## La2WMoN6 in Pc, neutral N vacancy
r²SCAN results
ΔM_tot per vacancy: 0.83 μB

## NaBa2IrO6 in Fm-3m, neutral O vacancy
r²SCAN results
ΔM_tot per vacancy: 0.17 μB

## SnV2O6 in P-31m, neutral O vacancy
r²SCAN results
ΔM_tot per vacancy: 0.00 μB

## TaW2Ga2B4 in Immm, neutral vacancy on the Ga sublattice (V_Ga)
r²SCAN results
ΔM_tot per vacancy: 0.00 μB

## Bi3Rh3O11 in Pn-3, neutral vacancy on the O sublattice (V_O)
r²SCAN results
ΔM_tot per vacancy: 0.65 μB

## ThPt3Be2 in P6/mmm, neutral Pt vacancy
r²SCAN results
ΔM_tot per vacancy: -0.29 μB

## MnCoSi4 in P4/mmm, neutral Mn vacancy
r²SCAN results
ΔM_tot per vacancy: 0.59 μB

## NiHf(BO3)2 in R-3, neutral vacancy on the O sublattice (V_O)
r²SCAN+U results
ΔM_tot per vacancy: 0.00 μB

## CaCu3Co4O12 in Im-3, neutral vacancy on the O sublattice (V_O)
r²SCAN results
ΔM_tot per vacancy: 4.06 μB

## Mg24Pt16Zn9 in R3m, neutral vacancy on the Pt sublattice (V_Pt)
r²SCAN results
ΔM_tot per vacancy: 0.00 μB

## Sc3InO6 in Ia-3, neutral O vacancy
HSE results
ΔM_tot per vacancy: 0.00 μB

## SrIr2B2 in Fddd, neutral vacancy on the Sr sublattice (V_Sr)
r²SCAN results
ΔM_tot per vacancy: 0.00 μB

## Y3Co2B2N3 in I4/mmm, neutral vacancy on the N sublattice (V_N)
r²SCAN results
ΔM_tot per vacancy: 0.00 μB

## Mo6Ru3PtN2 in R32, neutral vacancy on the N sublattice (V_N)
r²SCAN results
ΔM_tot per vacancy: 0.00 μB

## FeHf29N40 in C2/m, neutral vacancy on the N sublattice (V_N)
r²SCAN results
ΔM_tot per vacancy: 1 μB

## Ca6Bi2S9 in P-31m, neutral vacancy on the S sublattice (V_S)
r²SCAN+rVV10 results
ΔM_tot per vacancy: 0.00 μB